First-principles data

Pt$_{2}$Pd$_{3}$Zn$_{2}$ (space group No. 12), (100) facet, 4.4-Å-thick slab by DFT-PBEsol -> N(E) within ~0.2 eV of E$_{F}$ 1.226 states/eV per atom
MgCd2Zn3Te6 (space group Pmm2), As substituting for Te (site 3 of 6), 1 in 12 by MGGAC (remark: doubtful) -> net spin magnetization integrated over the cell 0.420 μ_B, maximum spin magnetic moment on a single atom 0.069 μ_B
MoVS$_{4}$, 2D slab by DFT-HSE06 -> work function φ 6.12 eV
VP$_{2}$O$_{7}$ (space group No. 1), neutral missing O atom (site 1 of 4), 40 atoms per supercell, pure elements as reference by DFT-PBEsol (remark: doubtful: it relaxed to a cell whose proportions differ from the given one's by over 8%) -> ΔE$_{f}$ 2.92 eV
CaAgRhH$_{6}$ (space group No. 216), Ni substituting for Rh, substitution level 1/4 by PBEsol+SOC -> calculated largest gap near E$_{F}$ 1.696 eV, calculated E$_{gap}$ (HOMO-LUMO) 0.000 eV
SrPtO$_{3}$ (space group No. 63) by DFT-PBEsol -> calculated E$_{gap}$ 0.94 eV
wolframite-type MgMoO$_{4}$, vanadium substituting for Mo, substitution level 1/4 by DFT-r2SCAN -> lattice parameter a 4.642 Å, lattice parameter b 5.687 Å, cell parameter along the c axis 4.878 Å, mean dopant–neighbour distance over the 4 closest atoms 1.790 Å, volume change per atom -1.186 %
TiMnCoGe (space group No. 216) by DFT-PBEsol -> atomic volume 11.8 Å^3/atom
PtNi5 (space group P-3m1), (10-10) surface, 4.4 Å film by PBEsol+DMFT -> max. long-lived d moment (PM state) 0.811 μ_B, largest instantaneous d-shell magnetic moment 1.055 μ_B, quasiparticle mass enhancement 3.896
NbWTi2C4 (space group R-3m), neutral Nb vacancy, 32-atom cell, from the pure elements by MACE-MPA-0 (machine-learned potential) -> ΔE$_{f}$ 5.71 eV
Sr2MgIn2 (space group P4/mbm), (100) surface, 11.9 Å film by r²SCAN+D3(BJ) -> N(E) within ~0.2 eV of E$_{F}$ 0.627 states/eV per atom
CaMgSc$_{2}$Zn$_{4}$ (space group No. 166), (10-10) facet, 4.1-Å-thick slab by r²SCAN+rVV10 -> N(E) within ~0.2 eV of E$_{F}$ 0.924 states/eV per atom
CaZnAs (space group C2/m), (010) surface, 4.2 Å film by HSE12s -> calculated E$_{gap}$ 0.66 eV
Pt$_{2}$Bi$_{3}$Te (space group No. 147), Br substituting for Te, substitution level 1/6 by DFT-PBEsol -> N(E) within ~0.4 eV of E$_{F}$ 0.454 states/eV per atom
ordered In$_{0.5}$Ga$_{0.5}$As (space group No. 115), (100) facet, 6.2-Å-thick slab by DFT-r2SCAN -> surface energy 0.67 J/m^2
ordered In$_{0.75}$Ga$_{0.25}$P$_{0.25}$As$_{0.75}$ (space group No. 8), (010) facet, 10.5-Å-thick slab by DFT-r2SCAN -> ionisation energy 5.19 eV
CuIn$_{2}$Sb$_{2}$ (space group No. 14), (001) facet, 8.4-Å-thick slab by DFT-r2SCAN (remark: doubtful) -> N(E) within ~0.2 eV of E$_{F}$ 0.214 states/eV per atom
RbCl$_{2}$ (space group No. 139), neutral Ar interstitial, 30-atom host supercell by DFT-PBEsol -> largest host-atom relaxation distance 0.192 Å
Ba$_{3}$Mn$_{2}$CoO$_{9}$ (space group No. 160), neutral Co antisite on the Mn site (site 2 of 2), 30-atom host supercell by DFT-r2SCAN (remark: doubtful: the run may have ended in a false, metastable or unconverged electronic or spin state) -> N(E) within ~0.4 eV of E$_{F}$ 0.279 states/eV per atom, spin polarisation in the vicinity of the Fermi level -49.80 %
Cu$_{4}$Al$_{3}$ (space group No. 160) by PET-OMat-S (machine-learned potential) -> atomic volume 13.5 Å^3/atom
Zr$_{2}$GaSb$_{3}$ (space group No. 115), Pb substituting for Ga, substitution level 1/4 by rVV10 -> energy of substitution 1.10 eV
Ni$_{2}$MnGa (space group No. 139), (100) facet, 5.6-Å-thick slab by MS0 -> N(E) within ~0.2 eV of E$_{F}$ 0.609 states/eV per atom, spin polarisation in the vicinity of the Fermi level -21.73 %, maximum spin magnetic moment on a single atom 4.126 μ_B
SrCuBiSe$_{3}$ (space group No. 11) by DFT-PBEsol (remark: doubtful) -> orientationally averaged effective hole mass (harmonic average) 1.156 m0
ordered Mo$_{0.5}$W$_{0.5}$STe (space group No. 187), Nb substituting for Mo, substitution level 1/4 by SevenNet-l3i5 (machine-learned potential) (remark: doubtful: it includes the strain energy of another functional's geometry) -> energy of substitution -0.41 eV
Li$_{9}$SbAs$_{2}$ (space group No. 71) by MACE-MPA-0 (machine-learned potential) -> transverse acoustic velocity v$_{T}$ in polycrystalline form 3.095 km s⁻¹, Debye temperature from elastic constants 408.1 K
MgNi$_{2}$Cu$_{3}$ (space group No. 166), (0001) facet, 12.5-Å-thick slab by DFT-PBEsol -> work function φ 4.22 eV
SrLu$_{2}$F$_{8}$ (space group No. 12) by TASK -> conduction-band effective mass 1.38 m0
HgGaSbTe (space group No. 160), (11-20) facet, 6.6-Å-thick slab by MS0 -> electron affinity (EA) 4.61 eV
Zr2NbPd (space group P4/mmm), (110) surface, 9.5 Å film by HISS -> calculated E$_{gap}$ 0.00 eV
Sb$_{2}$OS$_{2}$ (space group No. 129) by HSE12 -> median photon energy of the optical transitions 2.304 eV
Sc$_{3}$Zn$_{4}$Si$_{2}$ (space group No. 189) by PET-OMat-S (machine-learned potential) (remark: without LO-TO splitting) -> highest-frequency Γ mode without LO–TO splitting 317 1/cm
Hf$_{6}$FeGe$_{2}$ (space group No. 157), neutral missing Hf atom (14-fold site), 27 atoms per supercell, pure elements as reference by DFT-HSE06 (remark: doubtful: it includes the strain energy of another functional's geometry) -> ΔE$_{f}$ 2.42 eV